Simulation summary

* RhAg₄ (space group I4/m): HISS (remark: without LO-TO splitting) highest optical phonon frequency at Γ 168 1/cm